Simulation summary

compound & space group & case & functional & remark & formation energy [eV] \\
\hline
MoRh & No. 166 & neutral Rh monovacancy, under -1% of biaxial strain in the (0001) plane ({111} on the underlying cubic axes), 32-atom cell, Mo-rich & PBEsol+D3(BJ)-ATM & - & 3.49 \\
NaCuO & No. 139 & neutral Na monovacancy, 36-atom cell, from the pure elements & SevenNet-l3i5 (machine-learned potential) & - & 2.00 \\
GaBP$_2$ & No. 160 & neutral antisite P on the B sublattice, 28-atom cell, from the pure elements & SevenNet-l3i5 (machine-learned potential) & - & 0.12 \\
CaGa$_2$P$_2$ & No. 194 & neutral antisite Ga on the P sublattice, 30-atom cell, from the pure elements & GGA-PBE & - & 2.02 \\
LiBC$_5$ & No. 38 & neutral C monovacancy (site 1 of 3), 28-atom cell, from the pure elements & PET-OMat-S (machine-learned potential) & - & 6.45 \\
iridium triantimonide (IrSb$_3$) & No. 204 & neutral antisite Ir on the Sb sublattice, 32-atom cell, Sb-rich & GGA-PBEsol & - & 4.35 \\
rhombohedral Al2 Ga1 In1 O6 & R3, #146 & neutral Ga$_\text{In}$, 40-atom cell, μ$_i$ = μ$_i$(pure element) & PET-OMat-S (machine-learned potential) & - & -0.73 \\
layered LCO & - & neutral Co monovacancy, 28-atom cell, from the pure elements & BLYP & - & 2.26 \\
AuIn$_2$ & No. 129 & neutral In monovacancy (next to 1 Au and 12 In), 24-atom cell, In-rich & r2SCAN+rVV10 & doubtful: it includes the strain energy of another functional's geometry & 0.56 \\
Sn$_2$GeSiO$_8$ & No. 10 & neutral antisite Si on the Ge sublattice, 48-atom cell, from the pure elements & MACE-MPA-0 (machine-learned potential) & - & -2.54 \\
Ge$_3$Si$_2$C & No. 44 & neutral Ge monovacancy (next to 4 Si), 30-atom cell, from the pure elements & PET-MAD-S 1.6 (machine-learned potential) & - & 1.75 \\
TiNbCN & No. 160 & neutral Nb monovacancy, 28-atom cell, from the pure elements & r2SCAN+rVV10 & doubtful: it includes the strain energy of another functional's geometry & 3.35 \\
zinc orthotellurate (Zn$_3$TeO$_6$) & No. 146 & neutral Te monovacancy, 40-atom cell, from the pure elements & r2SCAN+D3(BJ)-ATM & - & 12.26 \\
HfTiS$_2$Se$_2$ & No. 6 & neutral S monovacancy (next to 2 Hf and 1 Ti), 24-atom cell, from the pure elements & DFT-LDA & doubtful: it includes the strain energy of another functional's geometry & 3.31 \\
TaNbC & No. 156 & neutral C monovacancy, 27-atom cell, from the pure elements & PET-OMat-S (machine-learned potential) & - & 2.72 \\
Cd$_6$ZnS$_7$ & No. 146 & neutral S monovacancy (site 1 of 3), 28-atom cell, from the pure elements & r2SCAN+rVV10 & doubtful: it includes the strain energy of another functional's geometry & 2.80 \\
Cu3Sn & P63/mmc & neutral Sn vacancy, 24-atom cell, Cu-rich & DFT-LDA & doubtful: it includes the strain energy of another functional's geometry & 2.16 \\
Hg2Zn2S3Se & P3m1 & neutral Zn vacancy (site 2 of 2), 32-atom cell, from the pure elements & GGA-PBEsol & doubtful & 3.18 \\
HfZrCN & R3m & neutral Hf vacancy, 28-atom cell, from the pure elements & GGA-PBEsol & - & 6.07 \\
CuPt-ordered Ga2AsSb & R3m & neutral Li interstitial, 52-atom cell, from the pure elements & PW91 & doubtful: it includes the strain energy of another functional's geometry & -0.05 \\
ordered PtS$_{0.5}$Se$_{1.5}$ & No. 6 & neutral Se monovacancy (site 3 of 3), 24-atom cell, from the pure elements & PET-MAD-S 1.6 (machine-learned potential) & doubtful: it includes the strain energy of another functional's geometry & 1.85 \\
MgCu2-type CaAl$_2$ & - & neutral Al monovacancy, 24-atom cell, Al-rich & GGA-PBEsol & - & 1.52 \\
TiSiC$_2$ & No. 156 & neutral C monovacancy (site 3 of 6), 36-atom cell, from the pure elements & MACE-MPA-0 (machine-learned potential) & - & 2.70 \\
ScAl$_3$C$_3$ & No. 194 & neutral Sc monovacancy, 56-atom cell, from the pure elements & DFT-LDA & doubtful: it includes the strain energy of another functional's geometry & 7.02 \\
Ti$_2$GaAs$_3$ & No. 187 & neutral native Ga interstitial, 24-atom cell, from the pure elements & GGA-PBEsol & doubtful: the cells may differ in a second way, such as a distortion that only some of them made, so their differences needn't come from the stated change & 0.21 \\
rutile magnesium fluoride & No. 136 & neutral Mg monovacancy, under +1.5% of biaxial strain in the (001) plane, 24-atom cell, Mg-rich & PET-OMat-S+D3(BJ) (machine-learned potential) & - & 12.87 \\
In$_2$GaAlSb$_4$ & No. 156 & neutral In monovacancy (site 2 of 2), 32-atom cell, from the pure elements & PET-OMat-S (machine-learned potential) & - & 1.97 \\
EuOs$_4$Sb$_{12}$ & No. 204 & neutral Os monovacancy, 34-atom cell, from the pure elements & MACE-MPA-0 (machine-learned potential) & - & 1.15 \\
YAl$_2$Ge$_2$ & No. 164 & neutral Al monovacancy, 30-atom cell, from the pure elements & GGA-PBEsol & - & 0.52 \\
Mg$_2$CdPI$_2$Cl & No. 123 & neutral antisite P on the I sublattice, 28-atom cell, from the pure elements & GGA-PBE & - & 2.31 \\
rock salt titanium monocarbide & - & neutral native C interstitial, 32-atom cell, Ti-rich & GGA-PBEsol & - & 4.79 \\
Ti$_3$CN$_2$ & No. 164 & neutral N monovacancy, 24-atom cell, from the pure elements & LAK & doubtful: it includes the strain energy of another functional's geometry & 2.99 \\